Computed values

| Crystal | Case | Method | Remark | Result |
|---|---|---|---|---|
| free-standing (111) slab of monoclinic (P21/c) Hf₀.₅Zr₀.₅O₂ with 5 cation layers | alternate-plane Hf/Zr ordering, 1×2 lateral supercell, bare surfaces | r²SCAN+rVV10 | the same calculation in HSE06 missed its lab check; the k-mesh can miss a band edge | depth of the bulk valence band maximum below the average of the two surface vacuum levels 7.28 eV |
| freestanding (011)-oriented ZrO₂ thin film 8 cation layers thick, cut from the ferroelectric orthorhombic Pca2_1 phase | polar c axis, NH₂⁻ groups added to the positive face and H⁺ ions to the negative face, 1 of each per 38 Å² surface cell | one-shot HSE06 on r²SCAN+rVV10 orbitals and geometries | this method missed its lab check; sensitive to the arrangement of H; the k-mesh can miss a band edge | ionization energy from the bulk VBM at the positive polar surface 7.71 eV; E_vac − E_VBM(bulk) at the negative polar surface 6.87 eV |
| substrate-free HfO₂ film 6 cation layers thick, cut parallel to the (110) plane of the tetragonal P42/nmc crystal | top and bottom surfaces each with 1 additional O bonded as peroxide per 26 Å² in-plane cell, indices in the 3.6 × 3.6 × 5.2 Å basis | HSE06 on r²SCAN+rVV10 geometries | this method missed its lab check; it may have no barrier to the lower form; only metastable; the k-mesh can miss a band edge | depth of the bulk valence band maximum below the average of the two surface vacuum levels 8.75 eV |
| I41/amd TiO₂ (anatase) as a freestanding (101) slab 3 cation layers thick | clean surface | r²SCAN+rVV10 | not checked against measurements; the k-mesh can miss a band edge | ionization energy averaged over both surfaces 7.81 eV; electron affinity χ (two-surface average) 4.90 eV; computed VBM–CBM gap (counting any surface states) 2.91 eV |
| substrate-free film of 8 cation planes cut parallel to (100) from a halite-type MgO crystal (Fm-3m) | 2×2 cell, with 1 × (O replaced by 2 F) on each face per 35 Å² cell | one-shot HSE06 on r²SCAN+rVV10 orbitals and geometries | not checked against measurements; the k-mesh can miss a band edge | ionization energy averaged over both surfaces 7.83 eV; electron affinity χ (two-surface average) 2.15 eV; computed VBM–CBM gap (counting any surface states) 5.69 eV |